Calculated properties

compound & symmetry & method & result \\
\hline
TiRuNi3Al3 & Amm2 & WC & density of states within about 0.2 eV of the Fermi energy 0.624 states/eV per atom \\
La2S2Te & R3m & optB88-vdW & computed VBM–CBM gap 1.38 eV \\